{"compound": "Ni3O4", "space_group": "C2/m", "method": "r2SCAN+U", "shear modulus [GPa]": 61, "Young's modulus [GPa]": 164}
{"compound": "BePo", "space_group": "P6_3mc", "system": "(11-20) surface", "method": "r2SCAN", "ionization energy [eV]": 4.96}
{"compound": "Lu2CN", "space_group": "P4/mmm", "method": "r2SCAN, from the Fermi surface", "mean plasma frequency [eV]": 5.45}
{"compound": "Sr3Ti3O8", "space_group": "Pmma", "method": "r2SCAN", "volume [Å³/atom]": 12.8}
{"compound": "Li2BeS2", "space_group": "I-42d", "method": "HSE06", "net moment [μB/atom]": 0.00}
{"compound": "AcZnAsO", "space_group": "P4/nmm", "method": "HSE06", "volume [Å³/atom]": 20.4}
{"compound": "Y3CO", "space_group": "Fddd", "method": "r2SCAN", "density [g/cm³]": 5.20, "energy above competing phases [meV/atom]": 23, "cohesive energy [eV/atom]": 6.10, "states at Fermi level [per eV per atom]": 0.43}
{"compound": "SiSeS", "space_group": "Pna2_1", "method": "r2SCAN", "net moment [μB/atom]": 0.00}
{"compound": "In4SnS4", "space_group": "Pa-3", "method": "HSEsol", "computed least direct gap [eV]": 2.18, "computed band gap with spin-orbit coupling [eV]": 2.11, "density [g/cm³]": 4.95, "energy above competing phases [meV/atom]": -32, "measured": "In4SnS4 (cubic): density = 4.981 g/cm³ (calculated from X-ray cell)"}
{"compound": "GeSO4", "space_group": "Pnma", "method": "r2SCAN+rVV10", "volume [Å³/atom]": 13.1}
{"compound": "Os4AlSi3", "space_group": "P4/mmm", "method": "r2SCAN", "density [g/cm³]": 14.13, "energy above competing phases [meV/atom]": 1, "cohesive energy [eV/atom]": 6.64, "states at Fermi level [per eV per atom]": 0.29}
{"compound": "Ti3Ru3AsP2", "space_group": "P3", "method": "r2SCAN+rVV10", "net moment [μB/atom]": 0.00}